When neutral Va_Cl in TiTlCs2Cl6 (space group R-3, rhombohedral) (30-site supercell) is calculated with DFT (PBEsol), the total magnetization of the cell is 4 μB and the highest spin magnetic moment among all atomic sites is 1.092 μB. When MoVNbHfO6 (space group R3, rhombohedral) is calculated with DFT (r2SCAN), the mass density is 7.346 g cm⁻³, the average nearest-neighbor distance ⟨dNN⟩ is 2.074 Å, the a-axis lattice constant is 5.331 Å, the c is 14.17 Å, the average nearest-neighbor distance around V (CN = 6) is 2.098 Å and the average nearest-neighbor distance around Nb (CN = 6) is 2.152 Å. When the (100) face of NiPdFe (space group I4mm, tetragonal) (5.2 Å thick layer) is calculated with DFT (PBEsol), the magnetic moment per atom is 1.32 Bohr magnetons per atom. When the (010) face of PdK2S2 (space group Cmc21, orthorhombic) (11.5 Å thick layer) is calculated with DFT (LDA), the theoretical smallest direct gap is 0.655 eV. We ran DFT (r2SCAN) on Y4SbBi3 (space group P2/c, monoclinic) and found that its D(E) averaged from about 0.4 eV below to about 0.4 eV above EF is 0.120 states/eV per atom. When a neutral As interstitial in InGa5As5Sb (space group Pm) (24-atom cell, from the pure elements) is calculated with DFT (PBEsol), the energy of formation is 2.63 eV. When Zn2Ti3O (space group P4132, cubic) is calculated with DFT (PBEsol), the compression modulus is 160 GPa. When SnSi3O8 (space group P3m1) is calculated with hybrid DFT (HSE06) (remark: doubtful: two programs disagree under PBEsol), the alloy formation enthalpy from the P63/mmc parent compounds SiO2 and SnO2 is 60.43 meV per atom. We ran optB88-vdW on InSbSeTe2 (space group R-3m, rhombohedral) and found that its theoretical smallest direct gap is 0.323 eV. When Sn substituting for Al (site 2 of 5) in RuPt2Ni2Al5 (space group P4mm) (4% Sn) is calculated with SCAN, the D(E) averaged from about 0.4 eV below to about 0.4 eV above EF is 0.357 states/eV per atom. We ran hybrid DFT (HSE06) on the (100) face of Pd3Ta (space group P21/m, monoclinic) (9.5 Å thick layer) and found that its theoretical VBM–CBM gap is 0.00 eV. We ran HLE17 on the (001) surface of Ta6WC7 (space group C2/m) (13.9 Å film) and found that its workfunction is 4.61 eV. We ran rVV10 on Fe_Pt (site 2 of 5) in Pd3Pt12Cr (space group P4/mmm, tetragonal) (8.33% Fe-doped) and found that its D(E) averaged from about 0.4 eV below to about 0.4 eV above EF is 1.182 states/eV per atom, its electron spin polarization in an energy window around EF is 7.13 %, its total magnetization of the cell is 7.865 μB and its highest spin magnetic moment among all atomic sites is 3.184 μB. When the (10-10) face of PdHfAs (space group P-62m, hexagonal) (23.0 Å thick layer) is calculated with DFT (r2SCAN), the D(E) averaged from about 0.2 eV below to about 0.2 eV above EF is 0.578 states/eV per atom. When InMg3 (space group P63/mmc, hexagonal) is calculated with SCAN+rVV10, the D(E) averaged from about 0.4 eV below to about 0.4 eV above EF is 0.399 states/eV per atom. We ran PET-OMAD-S (machine-learned potential) on MoV3Ge8 (space group Immm, orthorhombic) and found that its formation energy from the elements is -0.22 eV/atom. When the (001) face of InTi8 (space group I4/mmm, tetragonal) (7.8 Å thick layer) is calculated with DFT (PBEsol), the workfunction is 3.94 eV. We ran PBEsol+D3(BJ) on Au_Ag (site 3 of 4) in Cu5Ag4 (space group P3m1, trigonal) (25% Au-doped) and found that its D(E) averaged from about 0.4 eV below to about 0.4 eV above EF is 0.283 states/eV per atom. When neutral Va_Pt (next to 8 Pt and 4 Y) in Pt6CrY (space group P4/mmm, tetragonal) (32-atom cell, chemical potentials of the pure elements) is calculated with MACE-MPA-0 (machine-learned potential), the energy of formation is 1.49 eV. We ran hybrid DFT (HSE06) on the (11-20) face of PbSe (space group P63/mmc, hexagonal) (4.2 Å thick layer) and found that its ionisation energy is 5.21 eV. When the (100) face of MnPdSrGe2 (space group I-4m2, tetragonal) (8.5 Å thick layer) is calculated with DFT (PBEsol), the workfunction is 3.83 eV. When Cr (Im-3m) is measured, the work function is 4.5 eV (in vacuum). We ran MS1 on the (311) face of α-Cr (3.8 Å thick layer) (remark: doubtful) and found that its workfunction is 3.93 eV. When neutral Va_P in Pt3CaP (space group I4mm, tetragonal) (25-atom cell, chemical potentials of the pure elements) is calculated with r2SCAN+SOC (remark: doubtful: it includes the strain energy of another functional's geometry), the energy of formation is 2.70 eV. When Si2CN4 (space group Pc) is calculated with DFT (r2SCAN), the a-axis lattice constant is 7.373 Å, the lattice constant b is 5.468 Å and the c is 4.850 Å. When Sn2Pd4MgSr (space group R-3m, rhombohedral) is calculated with DFT (PBEsol), the compression modulus is 79 GPa. We ran hybrid DFT (HSE06) on the (010) surface of Ag2AuGaF6 (space group C2/m) (12.8 Å film) and found that its surface energy is 0.21 J/m2. We ran DFT (r2SCAN) on W3VO8 (space group Immm, orthorhombic) and found that its mass density is 9.184 g cm⁻³, its average nearest-neighbor distance ⟨dNN⟩ is 1.960 Å, its a-axis lattice constant is 5.652 Å, its lattice constant b is 6.816 Å, its c is 6.856 Å and its average nearest-neighbor distance around V (CN = 6) is 2.014 Å. When neutral Va_Mo in Al3Zn9Mo2 (space group P-3m1, trigonal) (42-site supercell) is calculated with DFT (r2SCAN), the average outward breathing displacement of the defect's nearest neighbours is -0.055 Å and the largest host-atom relaxation distance is 0.088 Å. We ran DFT (PBEsol) on Y_La in Zn2ScLa (space group P4/mmm, tetragonal) (substituted fraction x = 1/8) and found that its ΔE_sub is -0.10 eV. When the (110) face of BiAu4Pd5 (space group P4/mmm, tetragonal) (4.7 Å thick layer) is calculated with HISS (remark: doubtful: it includes the strain energy of another functional's geometry), the surface energy is 0.92 J/m2. We ran DFT (PBEsol) on Bi substituting for Ca in CaY2HfAs4 (space group P2/m) (1 in 4) and found that its ΔE_sub is 2.89 eV. We ran PET-OMat-S (machine-learned potential) on CuCo2Sc4 (space group R-3m, rhombohedral) and found that its atomic volume is 17.6 Å^3/atom.